Computed values

Co2PdPtNi4 in P2/m, no. 10, 1 + 1 superlattice
functional: PBEsol
mean separation ⟨d⟩ between platinum and its 12 closest neighbors: 2.548 angstrom
mean separation ⟨d⟩ between palladium and its 12 closest neighbors: 2.546 angstrom

Fe2CuPtNi4 in P2/m, no. 10, 1 + 1 superlattice
functional: PBE
mean separation ⟨d⟩ between platinum and its 12 closest neighbors: 2.595 angstrom
mean separation ⟨d⟩ between copper and its 12 closest neighbors: 2.550 angstrom